Calculated properties

3C-SiC [F4̄3m, No. 216], Cu substituting for C (Cu_C), charge state +2, 1 unpaired electron | PBEsol (partly with r2SCAN force constants) + T-matrix (remark: not checked against measurements; the defect's scattering is probably a little low; a charged defect's resonance can depend on the cell's size; leaves out scattering by the defect's spin or reorientation; rough, as its electronic state depends on the k-points; sensitive to a small gap between the defect's levels) | lowest resonance frequency of phonon scattering from scattering phase shifts, sharp and broad resonances alike: 2.6 THz